DFT results

HfO2:Sr with a 3-fold V_O beside the dopant (Δμ(O) = −1 eV) by VASP (PBEsol, Makov-Payne) => trap depth of the first electron 0.977 eV, U parameter of the defect centre 0.812 eV, E_B 1.79 eV
K2Cu9S6 (Pmm2) by r²SCAN => signed distance to the hull of all other phases (positive above) 23 meV per atom, total DOS at the Fermi energy 0.21 per eV per atom